First-principles data

r2SCAN run on an O vacancy with added 2 H near the interface of monoclinic HfO2(001) on amorphous SiO2, 6.2 Å into the amorphous SiO2 from interface 1 (remark: one site in one model; includes a wider rearrangement of the stack; the passivant doesn't stay bonded at the defect; an unsure charge correction; not checked against measurements) finished: binding energy (positive if bound) relative to 2 separate atoms of interstitial H 3.2 Å into the amorphous SiO2 (Fermi level at the VBM of monoclinic HfO2) = 0.88 eV